DFT results

Calculations on La₂Pd₃Si₅ in No. 72 with r²SCAN yield a number of electrons in occupied 3p states per Si atom of 2.7 and an E_F-referenced center of mass of the occupied Si 3p partial DOS of -3.70 eV.
With r²SCAN, we obtain for Ba₂Cu₃O₄Cl₂ in No. 139 an O atomic magnetic moment μ(O) of 0.08 μ_B.
Calculations on C₁₃H₈N₄S₄ in No. 15 with HSE06 yield a computed bandgap energy of 3.2 eV.
With HSE06, we obtain for BaCrSbO₆ in No. 149 a computed bandgap energy of 2.5 eV.
With r2SCAN+U, we obtain for BiCoFeO₅ in No. 55 a magnitude of e²qQ/h at the Co site of 6.97 MHz, a highest Co NQR frequency of 1.47 MHz, an electric field gradient V_zz at Fe of -2.15 ×10²¹ V/m² and a η_Q(Fe) of 0.92.
Calculations on CuAg4Au5 in P4/mmm with r²SCAN yield a mean atomic volume of 17 Å³/atom.
With r²SCAN, we obtain for Ca₆Mg₅Zn in No. 65 a colour parameter L* of 82, a CIELAB a* of -4, a CIELAB yellow-blue coordinate b* of 3 and a C* of 5.
With r²SCAN, we obtain for LaNiC₂ in No. 9 an imaginary part of the interband dielectric function at 0.5 eV of 34, an imaginary part of the interband dielectric function at 0.75 eV of 25, an imaginary part of the interband dielectric function at 1 eV of 15, an imaginary part of the interband dielectric function at 1.25 eV of 10, an imaginary part of the interband dielectric function at 1.5 eV of 7.3 and an imaginary part of the interband dielectric function at 2 eV of 16.
With r²SCAN, we obtain for Ni₃Pd₅ in No. 123 a spectral width of the indefinite-permittivity range of 0.00 eV and an average interband dielectric loss factor ε″ over the 800–2500 nm band of 38.
Calculations on Bi₂NiUO₈ in No. 65 with r2SCAN+U yield a mean Bader atomic volume of bismuth of 15.2 Å^3, a mean Bader atomic volume of nickel of 10.1 Å^3, a mean Bader atomic volume of uranium of 14.4 Å^3 and a mean Bader atomic volume of oxygen of 14.2 Å^3.
Calculations on MnFe₂Rh₉ in No. 123 with r²SCAN yield a ρλ along the worst axis of 10.9 ×10⁻¹⁶ Ω m² and a degree of transport spin polarisation of 14 %.
With r²SCAN, we obtain for Na2HgCdF8 in P-1 a degree of transport spin polarisation of 100 %.
Calculations on Pd₄Zn₂InSn in No. 123 with r²SCAN yield a DOS at the Fermi level of 0.34 per eV per atom.
With r²SCAN, we obtain for Ag₈SnSe₆ in No. 31 an electric field gradient V_zz at Sn of 2.96 ×10²¹ V/m² and a η_Q(Sn) of 0.03.
Calculations on VRhIr₆ in No. 123 with r²SCAN (remark: metallic, and in good metals electrons carry most of the heat) yield a Pugh's ratio B/G of 1.62, a compressional wave velocity of 5.73 km/s, a transverse speed of sound of 3.33 km/s, an average elastic wave velocity v_m of 3.70 km/s, a Θ_D of 457 K and a theoretical minimum κ_L of 1.2 W/m-K.
With r²SCAN, we obtain for AuTaS₂ in No. 187 a gold 5d density of states at the Fermi energy per eV per gold atom of 0.018, a tantalum 5d density of states at the Fermi energy per eV per tantalum atom of 0.21 and a sulfur 3p density of states at the Fermi energy per eV per sulfur atom of 0.027.
Calculations on Na₃Y₃PtO₈ in No. 166 with r²SCAN yield a number of electrons in occupied 4d states per Y atom of 1.2, a mean energy of the filled yttrium 4d states measured from the valence band edge of -3.03 eV, a number of electrons in occupied 5d states per Pt atom of 7.7, a mean energy of the filled platinum 5d states measured from the valence band edge of -3.27 eV, a number of electrons in occupied 2p states per O atom of 5.0 and a mean energy of the filled oxygen 2p states measured from the valence band edge of -2.49 eV.
With r²SCAN, we obtain for Ca₂Pd₄Ge₃Bi in No. 115 a number of electrons in occupied 4d states per Pd atom of 9.3, an E_F-referenced center of mass of the occupied Pd 4d partial DOS of -3.49 eV, a number of electrons in occupied 4s states per Ge atom of 1.6, an E_F-referenced center of mass of the occupied Ge 4s partial DOS of -8.75 eV, a number of electrons in occupied 4p states per Ge atom of 3.1 and an E_F-referenced center of mass of the occupied Ge 4p partial DOS of -3.19 eV.
Calculations on MnSn2 in I4/mcm with r²SCAN yield an electric field gradient V_zz at Mn of -2.76 ×10²¹ V/m², a η_Q(Mn) of 0.00, a magnitude of e²qQ/h at the Mn site of 22.0 MHz, a highest Mn NQR frequency of 6.60 MHz, an electric field gradient V_zz at Sn of -15.2 ×10²¹ V/m² and a η_Q(Sn) of 0.93.
With r²SCAN, we obtain for MnCo₃ in No. 187 an average Mn Bader charge of 0.26 e and an average Co Bader charge of -0.09 e.
Calculations on Ti₆Al₂C in No. 225 with r²SCAN yield a wavelength of the reflectance dip of 580 nm and a reflectance at the dip minimum of 47 %.
With r²SCAN, we obtain for EuV₂Al₂₀ in No. 227 a magnetic polarization J of 0.20 T and a spin polarisation at the Fermi level of 11 %.
With r²SCAN, we obtain for InGaRhS4 in Imma an average In Bader charge of 1.44 e, an average Ga Bader charge of 1.13 e, an average Rh Bader charge of 0.56 e and an average S Bader charge of -0.78 e.
With r2SCAN shifted to the HSE06 gap, we obtain for spinel ZnSc₂Se₄ an absorption coefficient at 589 nm from direct transitions of 0.92 per μm and a photovoltaic efficiency limit of a 0.5 μm film from direct optical transitions of 16.9 %.